Formula & Symmetry & Method & Density [g/cm³] & Energy above competing phases [meV/atom] & Cohesive energy [eV/atom] & States at Fermi level [per eV per atom] \\
\hline
LaIrP & I41md & r²SCAN & 9.72 & 36 & 6.13 & 0.54 \\